Computed values

When LaOsI (R-3m) is calculated with r2SCAN+rVV10, the calculated band gap is 0.0 eV. We ran r²SCAN on CaPb4(PO4)3(OH) (P3) and found that its volume is 14 Å³/atom. When AuNiSr4 (P2_1/m) is calculated with r²SCAN, the magnetic moment is 0.0 μB/atom. We ran r2SCAN+rVV10 on ScI3 (P63/mmc) and found that its density is 3.95 g/cm³, its energy above competing phases is 143 meV/atom and its cohesive energy is 3.44 eV/atom. In the lab, ScI3 (R-3) shows a density of 4.7 g/cm³ and a cohesive energy of 3.23 eV per atom (heats of formation). We ran DD-r2SCANH with spin-orbit coupling on Cs2P2Si (Ibam) and found that its calculated band gap is 2.6 eV. We ran PBEsol, at 300 K with vibrations on HfMgN2 (R-3m) and found that its volume at 300 K with vibrations by PBEsol is 11.25 Å³ per atom. When SSeSn (P2_1/m) is calculated with r²SCAN, the electronic permittivity by r2SCAN is 7.07. When rubidium tantalate (RbTaO3) (R3m) is calculated with r²SCAN (remark: with a line 91% as strong at 137 cm⁻¹), the strongest Raman line between 120 and 400 cm⁻¹ is 230 cm⁻¹.